MgRu2B2 in P4/mbm / PBEsol / theoretical density: 7.87 g/cc / E_hull (compound itself excluded from the hull): 72 meV per atom / total DOS at the Fermi energy: 0.42 per eV per atom
Ca3Mg2Al4Si4P2 in C2/m / revTPSS / theoretical density: 2.36 g/cc
Mg4NiO5 in R-3m / r²SCAN+U / theoretical density: 4.21 g/cc
LiSnBi3 in P21/m / r²SCAN+rVV10 / theoretical density: 8.57 g/cc / cohesive energy per atom: 2.66 eV per atom / total DOS at the Fermi energy: 0.222 per eV per atom
Pt2Se3S in P-3m1 / r²SCAN+rVV10 / theoretical density: 8.84 g/cc / E_hull (compound itself excluded from the hull): 10 meV per atom / cohesive energy per atom: 4.34 eV per atom
PtVB5P6O26 in P2 / r²SCAN / theoretical density: 3.35 g/cc / E_hull (compound itself excluded from the hull): 49 meV per atom / cohesive energy per atom: 5.80 eV per atom
PbSc2Te3Se in Pnma / r²SCAN / theoretical density: 6.07 g/cc / E_hull (compound itself excluded from the hull): 91 meV per atom / cohesive energy per atom: 4.10 eV per atom
Ni6SbO8 in Fm-3m / r²SCAN / theoretical density: 6.52 g/cc / E_hull (compound itself excluded from the hull): 139 meV per atom / cohesive energy per atom: 4.65 eV per atom / total DOS at the Fermi energy: 0.53 per eV per atom